{"formula": "MeOH adsorbed on bare Co(0001)", "case": "coverage 1.19 per nm², intact", "xc": "vdW-DF2", "length of the shortest adsorbate-to-surface O-Co bond [angstrom]": 2.29}